First-principles data

| Formula | Space group | Case | Functional | Energy of formation [eV per atom] |
|---|---|---|---|---|
| InGaAl2P3As | Amm2 | Amm2 order with 100% unlike pairs | PET-MAD-S 1.6 (machine-learned potential) | -0.56 |